First-principles data

amorphous SiO2 with 4.1×10¹⁴ OH/cm², reaction O-H* + SiMe2(tBu)(NMe2) → O-SiMe2(tBu)* + HNMe2 (SiMe2(tBu)(NMe2) = (tert-butyl)(dimethylamino)dimethylsilane), 10 Pa gas pressure, 1.45 nm² cell / transition-state theory on rev-vdW-DF2//r²SCAN+rVV10 (remark: this method missed its lab check on sticking probabilities; a lower path may exist; one patch of a glass that a learned potential made; the slab has a lower form) / log10 of the net rate per site in s⁻¹ at 150 °C, ignoring competing reactions -1.6 / log10 of the net rate per site in s⁻¹ at 250 °C, ignoring competing reactions -2.0 / log10 of the net rate per site in s⁻¹ at 350 °C, ignoring competing reactions -2.2 / log10 of the net rate per site in s⁻¹ at 450 °C, ignoring competing reactions -2.3